Q: What does PBE0-D3(BJ)//ωB97X-D3(BJ) give for gaseous NiH2 (remark: a ground state's spin is unsure)?
A: The energy of the singlet relative to the triplet is 11.1 kJ/mol.

Task: estimate the r²SCAN-D4//ωB97X-D3(BJ) result for gaseous Co(cyclo[C(CHCH3)CHCHCHCH])(EtCp).
Answer: energy of the singlet relative to the triplet -0.9 kJ/mol